Simulation summary

We ran r2SCAN with HSE06 band edges on Mn_i in α-Si3N4 (P31c, no. 159) (growth conditions chosen to minimise the dopant's formation energy, Mn chemical potential -0.26 eV referenced to the element) (remark: a lower state may be missing; not checked against measurements) and found that its formation energy with Fermi level at valence band top (charge -3) is 20.11 eV.